Calculated properties

r2SCAN+rVV10 predicts that a freestanding Hf0.5Zr0.5O2 membrane with (011) faces and 8 cation layers, derived from the monoclinic P21/c polymorph (Hf planes alternating with Zr planes, H2O coverage: 2 per 38 Å² cell on each face) (remark: not checked against measurements; sensitive to the arrangement of H) has an effective coordination number in cation layer 7 (counted from the face with the higher vacuum level) of 6.7 and an effective coordination number in cation layer 8 (counted from the face with the higher vacuum level) of 6.1.
HSE06 predicts that a hydrogen interstitial neighboring a hydrogen interstitial (H(i)–H(i)) in zinc-blende aluminum arsenide (most stable geometry for each charge state) (remark: not checked against measurements) has a change in formation energy at a hydrostatic volume change of -1.5% (charge 0) of 34 meV, a change in formation energy at a hydrostatic volume change of +1.5% (charge 0) of -33 meV, a change in formation energy at -2% biaxial strain in the (001) plane in the most favourable orientation (charge 0) of 44 meV, a change in formation energy at +2% biaxial strain in the (001) plane in the most favourable orientation (charge 0) of -59 meV, a change in formation energy at -1% strain under uniaxial stress along [110] in the most favourable orientation (charge 0) of 9 meV and a change in formation energy at +1% strain under uniaxial stress along [110] in the most favourable orientation (charge 0) of -17 meV.
harmonic transition-state theory on rev-vdW-DF2 gives SiBr(CH3)3* dissociation to Si(CH3)3* + Br* at the (110) surface of tungsten (remark: this method missed its lab check on barriers) a log10 of the forward rate constant in s⁻¹ (200 °C) of 9.1, a log10 of the forward rate constant in s⁻¹ (300 °C) of 9.7, a log10 of the forward rate constant in s⁻¹ (400 °C) of 10.0, a log10 of the backward rate constant in s⁻¹ (300 °C, per site at unit coverages) of -3.6 and a log10 of the reaction probability per collision from the gas (300 °C) of -0.3.
optB88-vdW//rev-vdW-DF2 gives MoO(NH)Cl2(ad) → Mo(NH)Cl2(ad) + O(ad) on β-Mo2N(001) (Mo/N-terminated) (remark: the same calculation in rev-vdW-DF2 missed its lab check; the program warned about an electronic state) an activation barrier from the adsorbed reactant of 1.71 eV.
r²SCAN predicts that an oxygen interstitial (O(i)) in nickel monoaluminide (NiAl) (space group Pm-3m, cubic) (most stable site without zero-point energy, O next to 2 Al and 2 Ni, O taken from H2O with release of H2) (remark: not checked against measurements) has a solution energy (without zero-point energy) of 1.94 eV.
r2SCAN+rVV10 gives RuO4 adsorbed on a full inhibitor layer of trichloro(propyl)silane (bound by Si(nPr)Cl3 → SiC3H7Cl2* + Cl*; 1.7 per nm²) on bare TiN(100) (1.78 nm² cell) (remark: its electronic state is in doubt) a shortest distance from the molecule's O to the surface's Ti of 1.73 Å, a height of the precursor's Ru above the undisturbed layer's top heavy atom of -2.1 Å and a net Bader charge of the adsorbed molecule of -1.63 e.
rev-vdW-DF2 gives ScHI2 adsorbed on Al/Sc-terminated Al3Sc(111) a shortest bond from adsorbate Sc to surface Al of 2.75 Å, a shortest bond from adsorbate H to surface Al of 1.90 Å, a shortest bond from adsorbate H to surface Sc of 2.13 Å, a shortest bond from adsorbate I to surface Sc of 2.99 Å, a Sc-H bond length within the adsorbate of 2.05 Å and a Sc-I bond length within the adsorbate of 2.82 Å.
HSE06 predicts that oxygen vacancy in amorphous In–Ga–Zn–O (In:Ga:Zn = 5:1:3) (site mean) (remark: a learned potential made the glass; probably too shallow; leaves out levels buried in the valence band, so may be too shallow; some of its traps are shallow in r2SCAN, and may ionise in a larger cell) has a filled Kohn-Sham defect level relative to the conduction band minimum (charge 0) of -0.97 eV.
ωB97M-V//ωB97X-D3(BJ) predicts that the reaction InClBr2(g) + e⁻ → InClBr(g) + Br⁻(g) (remark: not checked against measurements) has a thermochemical threshold energy at 0 K of -0.12 eV.
rev-vdW-DF2 predicts that the reaction chain-C6* → CCCCC* + C* on Al/Co-terminated CoAl(110) (chain-C6: a chain of bare carbon atoms) (remark: this method missed its lab check) has an activation barrier from the adsorbed reactant of 1.39 eV.
PBEsol + harmonic transition-state theory on rescaled r2SCAN geometries and vibrations gives an excess chlorine atom in a-WN (mean across supercells, quantum tunneling not included) (remark: not checked against measurements; a most stable site has a host atom moved to another place, and a lower one may have been missed; the glass itself settled at a site, which makes this unsure; leaves out a cell with no converged saddle; for H in metallic glasses such barriers are mostly above the measured ones; a learned potential made the glass; may be off by several orders of magnitude) a log10 of the diffusivity in m²/s (25 °C) of -85.9, a log10 of the diffusivity in m²/s (100 °C) of -70.0 and a log10 of the diffusivity in m²/s (400 °C) of -41.8.
HSE06 on r2SCAN geometries gives an In atom (bonded to 6 O; to 5 O without the defect; 3.00 Å from the defect) at interstitial H (charge -1; as a hydroxyl; nearest metals In at 2.7 Å, In at 2.7 Å, In at 2.8 Å, In at 3.0 Å and In at 3.1 Å) in In2O3 in the amorphous state (remark: such values missed their lab check, which had only other elements; a learned potential made the glass; it may ionize in a larger cell; metals trap two of the electrons, and in HSE06 such forms are almost never as stable as charge +1; the sign means little, as η is near 1) a quadrupole coupling C_Q of ¹¹⁵In of -247 MHz.
transition-state theory on HSE06-D3(BJ)//r2SCAN+rVV10 with a CCSD(T) cluster correction predicts that the reaction F* + H* → HF(g) (recombinative desorption) at two bonded surface atoms (Si-F and Si-H) on hydrogen-passivated silicon (110) surface outside the reaction site (A = 1.25 nm² per surface cell) (remark: r2SCAN+rVV10 missed its lab check on barriers; the products lie above the transition state) has a log10 of the rate constant of crossing the barrier in s⁻¹ (400 °C) of -10.7, a log10 of the rate constant of crossing the barrier in s⁻¹ (600 °C) of -5.2, a log10 of the rate constant of crossing the barrier in s⁻¹ (800 °C) of -1.7 and a log10 of the rate constant of crossing the barrier in s⁻¹ (1000 °C) of 0.7.
r²SCAN predicts that an In atom (bonded to 5 O; to 6 O without the defect; 3.09 Å from the defect) at interstitial H (charge +1; as a hydroxyl; nearest metals In at 2.5 Å, In at 2.8 Å, In at 2.9 Å, In at 3.1 Å and In at 3.1 Å) in amorphous In-Ga-Zn oxide (In:Ga:Zn = 3:1:1) (remark: not checked against measurements; a learned potential made the glass; without the cell's charged background, about 0.2 eV higher per unit of positive charge; with the core hole its sign may differ) has an initial-state In 1s binding-energy shift (relative to its element's mean in the defect-free film) of 0.38 eV and an initial-state In 1s binding-energy shift (relative to the same atom without the defect) of 0.30 eV.
a mean-field microkinetic model on r2SCAN+rVV10//rev-vdW-DF2 (worse than guessing on published processes) gives thermal atomic layer deposition of CoSi from sequential pulses of cyclopentadienylcobalt dicarbonyl and SiH2I2 on the Co/Si-terminated CoSi(100) surface (doses: 10 Pa for 2 s then 100 Pa for 10 s, with 5 s purges) (remark: this model missed its lab check; growth from the precursor alone may be false; the model has no sink for the precursor's carbon, so any that stays limits growth; some by-products' volatility is assumed; the slab's lower magnetic state isn't used; no growth of CoSi, with solid SiC favoured; that may be false, as this functional puts deposition too far uphill) a net Co growth per cycle (100 °C) of 0.00 atoms/nm², a net Si growth per cycle (100 °C) of 0.00 atoms/nm², a net Co growth per cycle (200 °C) of 0.00 atoms/nm², a net Si growth per cycle (200 °C) of 0.00 atoms/nm², a net Co growth per cycle (300 °C) of 0.00 atoms/nm² and a net Si growth per cycle (300 °C) of 0.00 atoms/nm².
ωB97M-V//ωB97X-D3(BJ) gives gaseous CoCl(CO) (name: carbonylchlorocobalt) a Co 3d share of the orbital emptied by vertical ionization of 62 %, a Cl 3p share of the orbital emptied by vertical ionization of 25 %, a C 2p share of the orbital emptied by vertical ionization of 6 %, a O 2p share of the orbital emptied by vertical ionization of 5 % and a root-mean-square radius of the orbital emptied by vertical ionization of 1.6 Å.